We ran LAK on r²SCAN geometries on a Zn atom (bonded to 4 O at 1.91 to 2.06 Å) in amorphous In-Ga-Zn-O (In:Ga:Zn = 2:1:2) (defect-free quenched configuration #7) (remark: such values missed their lab check; a learned potential made the glass) and found that its quadrupole coupling C_Q of ⁶⁷Zn is 17.1 MHz.

When a Zn atom (bonded to 4 O; to 5 O without the defect; 2.53 Å from the defect) at an O vacancy (charge +2; the missing O was bonded to 1 In, 1 Ga and 2 Zn; nearest metals Ga at 2.0 Å, Zn at 2.1 Å, Zn at 2.5 Å, In at 2.7 Å and Ga at 3.5 Å) in amorphous In-Ga-Zn-O (In:Ga:Zn = 1:3:2) is calculated with HSE06 on r²SCAN geometries (remark: such values missed their lab check; a learned potential made the glass; includes a lasting rearrangement of the glass), the quadrupole coupling C_Q of ⁶⁷Zn is -19.4 MHz.

We ran DFT (r2SCAN) on a Zn atom (bonded to 4 O; 2.74 Å from the defect) at interstitial H (charge -1; as H on metal; nearest metals Zn at 1.6 Å, Zn at 1.9 Å, Zn at 2.7 Å, Ga at 2.9 Å and Zn at 3.3 Å) in amorphous In-Ga-Zn-O (In:Ga:Zn = 1:3:6) (remark: such values missed their lab check; a learned potential made the glass; usually not the lowest form at this charge; includes a lasting rearrangement of the glass) and found that its quadrupole coupling C_Q of ⁶⁷Zn is 18.8 MHz and its field-gradient asymmetry η is 0.65.

We ran r²SCAN with semicore states on a Zn atom (bonded to 4 O at 2.00 to 2.02 Å) in amorphous In-Zn mixed oxide with a molar In-to-Zn ratio of 2:1 (defect-free quenched configuration #8) (remark: such values missed their lab check; a learned potential made the glass) and found that its quadrupole coupling C_Q of ⁶⁷Zn is 11.9 MHz.

We ran HSE06 on r²SCAN geometries on a Zn atom (bonded to 4 O; 2.35 Å from the defect) at an O vacancy (charge 0; the missing O was bonded to 2 In and 2 Zn; nearest metals In at 1.6 Å, In at 1.8 Å, Zn at 2.3 Å, Zn at 2.5 Å and Zn at 3.2 Å) in amorphous In-Ga-Zn-O (In:Ga:Zn = 3:1:1) (remark: such values missed their lab check; a learned potential made the glass; includes a lasting rearrangement of the glass; the sign means little, as η is near 1) and found that its quadrupole coupling C_Q of ⁶⁷Zn is 23.5 MHz.

When a Zn atom (bonded to 5 O; 3.37 Å from the defect) at an O vacancy holding two H (charge +2; as one H on metal and a hydroxyl; the missing O was bonded to 4 In; nearest metals In at 2.1 Å, In at 2.3 Å, In at 2.5 Å, In at 2.6 Å and Ga at 3.3 Å) in amorphous In-Ga-Zn oxide (In:Ga:Zn = 4:1:1) is calculated with HSE06 on r²SCAN geometries (remark: such values missed their lab check; a learned potential made the glass), the quadrupole coupling C_Q of ⁶⁷Zn is -13.9 MHz.

When a Zn atom (bonded to 4 O; 3.89 Å from the defect) at an O vacancy (charge +2; the missing O was bonded to 1 Ga and 2 Zn; nearest metals Zn at 2.3 Å, Zn at 2.6 Å, Ga at 2.9 Å, Zn at 3.1 Å and Zn at 3.1 Å) in amorphous Ga-Zn mixed oxide with a molar Ga-to-Zn ratio of 1:2 is calculated with LAK on r²SCAN geometries (remark: such values missed their lab check; a learned potential made the glass), the quadrupole coupling C_Q of ⁶⁷Zn is -24.5 MHz.

We ran HSE06 on r²SCAN geometries on a Zn atom (bonded to 4 O; 2.87 Å from the defect) at an O vacancy (charge +2; the missing O was bonded to 2 In and 1 Ga; nearest metals Ga at 2.3 Å, In at 2.5 Å, In at 2.6 Å, Zn at 2.9 Å and In at 3.1 Å) in amorphous In-Ga-Zn-O (In:Ga:Zn = 3:2:1) (remark: such values missed their lab check; a learned potential made the glass; the sign means little, as η is near 1) and found that its quadrupole coupling C_Q of ⁶⁷Zn is -9.5 MHz.

When a Zn atom (bonded to 4 O at 1.94 to 2.01 Å) in amorphous Ga-Zn mixed oxide with a molar Ga-to-Zn ratio of 1:5 (defect-free quenched configuration #3) is calculated with r²SCAN with semicore states (remark: such values missed their lab check; a learned potential made the glass), the quadrupole coupling C_Q of ⁶⁷Zn is -10.3 MHz.

When a Zn atom (bonded to 4 O; 3.37 Å from the defect) at interstitial H (charge -1; as H on metal; nearest metals Zn at 1.7 Å, In at 1.8 Å, Zn at 2.7 Å, Zn at 2.8 Å and Zn at 3.0 Å) in amorphous In-Ga-Zn-O (In:Ga:Zn = 2:1:3) is calculated with LAK on r²SCAN geometries (remark: such values missed their lab check; a learned potential made the glass; usually not the lowest form at this charge; includes a lasting rearrangement of the glass; the sign means little, as η is near 1), the quadrupole coupling C_Q of ⁶⁷Zn is -24.7 MHz.

We ran LAK on r²SCAN geometries on a Zn atom (bonded to 4 O at 1.92 to 1.96 Å) in amorphous Ga-Zn mixed oxide with a molar Ga-to-Zn ratio of 2:1 (defect-free quenched configuration #7) (remark: such values missed their lab check; a learned potential made the glass) and found that its quadrupole coupling C_Q of ⁶⁷Zn is 25.2 MHz.

When a Zn atom (bonded to 4 O; 3.19 Å from the defect) at interstitial H (charge -1; as H on metal; nearest metals Zn at 1.8 Å, In at 1.9 Å, In at 2.3 Å, Zn at 2.8 Å and Zn at 3.2 Å) in amorphous In-Zn oxide (In:Zn = 1:2) is calculated with DFT (r2SCAN) (remark: such values missed their lab check; a learned potential made the glass; usually not the lowest form at this charge; includes a lasting rearrangement of the glass), the quadrupole coupling C_Q of ⁶⁷Zn is 18.5 MHz and the field-gradient asymmetry η is 0.32.